First-principles data

We ran r2SCAN meta-GGA on 1/3[2-1-10](0001) slip in gallium(III) phosphide (P6_3mc) (shuffle-set slip) (remark: not checked against measurements) and found that its unstable SFE with out-of-plane relaxation only is 1613 mJ/m², its normalised shear displacement at the peak of the γ-line, out-of-plane relaxation only is 0.5 and its τ_max (relaxed only along the normal) is 14.07 GPa.
We ran PBEsol on r2SCAN geometries on slip by 1/2[1-10] on (111) in HfN (Fm-3m) (remark: not checked against measurements) and found that its unstable SFE with out-of-plane relaxation only is 2224 mJ/m².
When 1/3[1-100](0001) slip in gallium(III) nitride (P6_3mc) (glide-set plane) is calculated with LDA on r2SCAN geometries (remark: not checked against measurements), the unstable SFE with out-of-plane relaxation only is 1952 mJ/m² and the generalized stacking fault energy (GSFE) at the end of the slip path, relaxed only normal to the fault plane is 40.4 mJ/m².
We ran RPBE on r2SCAN geometries on [010](001) slip in palladium monosilicide (Pnma) (slip between adjacent atomic layers 0.88 Å apart, cell setting with b < a < c) (remark: not checked against measurements) and found that its unstable SFE with out-of-plane relaxation only is 1205 mJ/m².
We ran LDA on r2SCAN geometries on 1/3[-12-10](10-10) slip in indium(III) nitride (P6_3mc) (interplanar spacing 2.05 Å at the slip plane, free-hole concentration 10×10²⁰ cm⁻³) (remark: not checked against measurements) and found that its unstable SFE with out-of-plane relaxation only is 1468 mJ/m².
We ran HSE06 on r2SCAN geometries on 1/3[-12-10](10-10) slip in germanium (P6_3/mmc) (slip between the closely spaced atomic planes, d = 1.15 Å) (remark: not checked against measurements; the cell has little or no gap) and found that its unstable stacking fault energy γ_usf with in-plane relaxation also allowed is 1841 mJ/m².
When 1/3[-1-123](11-22) slip in hafnium metal (P6_3/mmc) is calculated with RPBE on r2SCAN geometries (remark: not checked against measurements), the unstable SFE with out-of-plane relaxation only is 1174 mJ/m².
We ran r2SCAN meta-GGA on 1/6[11-2](111) slip in aluminium (Fm-3m) (on the plane adjacent to an intrinsic stacking fault (twinning path)) (remark: not checked against measurements) and found that its γus (normal relaxation only, referenced to perfect crystal) is 279 mJ/m², its normalised shear displacement at the peak of the γ-line, out-of-plane relaxation only is 0.5, its τ_max (relaxed only along the normal) is 2.37 GPa and its γ at the end point of the slip curve, zero at the perfect crystal, atoms relaxed only perpendicular to the slip plane is 144 mJ/m².
We ran PBEsol on r2SCAN geometries on 1/3[-12-10](10-10) slip in indium(III) phosphide (P6_3mc) (slip between the closely spaced atomic planes, d = 1.20 Å) (remark: not checked against measurements) and found that its unstable SFE with out-of-plane relaxation only is 1636 mJ/m².
We ran PBEsol on r2SCAN geometries on 1/3[-12-10](10-10) slip in osmium (P6_3/mmc) (ε∥ = +2% (biaxial, in-plane, tension positive)) (remark: not checked against measurements) and found that its unstable SFE with out-of-plane relaxation only is 1740 mJ/m².
When [001](110) slip in nickel monoaluminide (Pm-3m) is calculated with RPBE on r2SCAN geometries (remark: not checked against measurements), the unstable SFE with out-of-plane relaxation only is 1166 mJ/m².
We ran r2SCAN meta-GGA on [001](110) slip in germanium oxide (P4_2/mnm) (d = 0.70 Å between the atomic planes on either side of the cut) (remark: not checked against measurements) and found that its unstable stacking fault energy γ_usf with in-plane relaxation also allowed is 2014 mJ/m² and its fractional slip displacement at the energy maximum, with lateral as well as normal relaxation is 0.5.
When 1/3[-12-10](10-10) slip in beryllia (P6_3mc) (interplanar spacing at the slip plane 1.55 Å, 2% biaxial compressive strain in the slip plane) is calculated with PBEsol on r2SCAN geometries (remark: not checked against measurements), the unstable SFE with out-of-plane relaxation only is 2460 mJ/m².
We ran RPBE on r2SCAN geometries on 1/2[1-11](110) slip in cobalt monoaluminide (Pm-3m) (remark: not checked against measurements) and found that its unstable stacking fault energy γ_usf with in-plane relaxation also allowed is 1139 mJ/m².
When 1/2[1-11](110) slip in tantalum metal (Im-3m) is calculated with PBEsol on r2SCAN geometries (remark: not checked against measurements), the unstable SFE with out-of-plane relaxation only is 763 mJ/m².
We ran LDA on r2SCAN geometries on 1/3[1-100](0001) slip in beryllium (P6_3/mmc) (remark: not checked against measurements) and found that its unstable SFE with out-of-plane relaxation only is 856 mJ/m² and its generalized stacking fault energy (GSFE) at the end of the slip path, relaxed only normal to the fault plane is 494 mJ/m².